2H-WS2 (P63/mmc), C on S's site next to C on S's site, 2H polytype, at the measured lattice, charge 0, D3h symmetry, local vibrational mode: the highest of 5, shared by the defect's C and C, 2-fold degenerate / RPBE / harmonic wavenumber: 708 cm-1
gas-phase ligand exchange between MoO2F2 and SiH2I2 to form MoO2FI and SiH2FI / PBE0-D3(BJ)//ωB97X-D3(BJ) (remark: not checked against measurements) / reaction enthalpy at 298 K: -48.7 kJ/mol
bare Ti(0001), Si atom (in SiH3; bonded to 3 H, and to 3 Ti of the surface) of the adsorbed product of the step SiH4 → SiH3* + H*, coverage 0.84 per nm² / PBEsol ΔSCF on r2SCAN+rVV10 geometries (remark: not checked against measurements; the product may have lower forms) / core-level Si 2p3/2 binding-energy shift (relative to Si bonded to 4 H in gaseous SiH4, after adding the adsorbate-free surface's work function): -3.11 eV
zircon (ZrSiO4), F at the O position adjacent to an O vacancy defect, net charge +3 e / DFT-r2SCAN / Bader charge of O (one atom 3.9 Å from the defect's centre): -1.49 e / Bader charge of O (one atom 4.0 Å from the defect's centre): -1.47 e / Bader charge of Zr (one atom 4.9 Å from the defect's centre): 2.72 e
β-gallia, native O interstitial, N↑ − N↓ equivalent to 0 μB at q = 0 and 1 μB at q = -1, higher-lying local minimum at q = 0 / HISS (remark: a lower electronic state was found; one charge is never the lowest (negative U); such values missed their lab check) / relaxation energy (charge 0, from the geometry of charge -1): 3.35 eV
zinc-blende indium monophosphide, Cd at the In position adjacent to O at the P position, most stable configuration of each charge state / DFT-HSE06 / change in formation energy at a hydrostatic volume change of -1.5% (charge 0): -96 meV / change in formation energy at a hydrostatic volume change of +1.5% (charge 0): 85 meV / change in formation energy at -2% biaxial strain in the (001) plane in the most favourable orientation (charge 0): -135 meV / change in formation energy at +2% biaxial strain in the (001) plane in the most favourable orientation (charge 0): 91 meV / change in formation energy at -1% strain under uniaxial stress along [110] in the most favourable orientation (charge 0): -48 meV / change in formation energy at +1% strain under uniaxial stress along [110] in the most favourable orientation (charge 0): 4 meV
amorphous In-Ga-Zn-O (In:Ga:Zn = 1:1:2), Ga atom (bonded to 4 O; 3.70 Å from the defect) at an O vacancy (charge 0; the missing O was bonded to 2 In and 1 Ga; nearest metals Ga at 1.5 Å, In at 1.7 Å, In at 2.2 Å, Ga at 3.3 Å and Ga at 3.5 Å) / LAK on r2SCAN geometries (remark: such values missed their lab check; a learned potential made the glass) / quadrupole coupling C_Q of ⁷¹Ga: -13.7 MHz
4H-SiC(0001) with each top Si singly capped by H, 9.2 H per nm² of which are replaced by Br, A = 0.98 nm² per surface cell / rev-vdW-DF2//r2SCAN+rVV10 (remark: a rebuilt layer, which a real surface needn't reach; on the hexagonally stacked one of this polytype's two terraces; r2SCAN+rVV10 missed its lab check on level shifts) / shift of the vacuum level from the unmodified surface (against the potential deep in the slab): 0.24 eV
H interstitial in an amorphous In-Si mixed oxide (In:Si = 5:1 by moles of metal), structure 6, 155 atoms per cell, EF = EC, μ = ½E(H2) / DD-PBE0 (remark: a learned potential made the glass; not checked against measurements; includes a lasting rearrangement of the glass) / formation energy at the most stable site (charge -1, as a hydroxyl beside two trapped electrons): -0.84 eV
zinc-blende AlAs (F-43m), Ge migration by the interstitial mechanism, path: the lowest for long-range travel, charge +2 / DFT-PBEsol (remark: not checked against measurements) / lowest principal value of the saddle's elastic dipole less the ground state's orientation average (positive if it expands the crystal): -3.4 eV / middle principal value of the saddle's elastic dipole less the ground state's orientation average (positive if it expands the crystal): 6.5 eV / highest principal value of the saddle's elastic dipole less the ground state's orientation average (positive if it expands the crystal): 6.5 eV
polar orthorhombic (Pca21) ZrO2 with Sr on 6.25% of the cation sites and compensating vacancies on 3.12% of the O sites, clamped to the polar phase's (111) plane at 0% biaxial strain, in its own lowest orientation, one quasi-random Zr30Sr2O62 cell / r2SCAN+rVV10 / effective coordination number of Sr: 6.2 / mean bond length of Sr: 2.455 Å / effective coordination number of Zr: 6.5 / mean bond length of Zr: 2.139 Å / effective coordination number of O: 3.3 / mean bond length of O: 2.142 Å
alpha-aluminium oxide, Hf at the Al position adjacent to a H interstitial, charge -1, spin 1/2, about C1 symmetry, nucleus: H with 1 Al at 1.69 Å and 1 Hf at 1.76 Å, part of the defect, 1.76 Å from the atom with the most spin / r2SCAN on HSE06 geometries / isotropic ¹H hyperfine coupling a: -18.1 MHz / axial ¹H hyperfine coupling b (A∥ = a + 2b): 6.90 MHz / net spin on the atom (in its Voronoi cell): 0.066 electrons